According to r²SCAN with HSE06 band edges, an Al_{Hf} center in monoclinic hafnia (space group P2₁/c, monoclinic) (with the pure elements as reservoirs) (remark: not checked against measurements) has a defect formation energy at mid-gap of 3.52 eV and a q minimizing the formation energy E_f(q) at E_F = E_g/2 above the VBM of -1 e. At the HSE06 hybrid DFT level, a Cu_{Zn} center in wurtzite zinc oxide (charge 0, spin 1/2, about Cs symmetry, nucleus: O with 3 Zn at 1.96 to 1.97 Å and 1 Cu at 2.01 Å, 2.01 Å from the atom with the most spin) (remark: its structure isn't quite that of the measured centre) shows a local p-channel spin population (PAW-sphere projection) of 0.017 electrons. At the LAK on r²SCAN geometries level, an In atom (bonded to 6 O; 3.05 Å from the defect) at interstitial H (charge +1; as a hydroxyl; nearest metals Zn at 2.4 Å, In at 2.5 Å, In at 2.8 Å, In at 3.0 Å and In at 3.1 Å) in amorphous In-Ga-Zn oxide (In:Ga:Zn = 5:1:3) (remark: such values missed their lab check, which had only other elements; a learned potential made the glass) shows a ¹¹⁵In nuclear quadrupole coupling constant (C_Q) of -127 MHz. According to CCSD(T)//ωB97X-D3(BJ), the gas-phase dissociative electron attachment e⁻ + SeH(OtBu) → SeH⁻ + OtBu (remark: not checked against measurements) has a thermochemical threshold E_th(0 K) of 0.14 eV.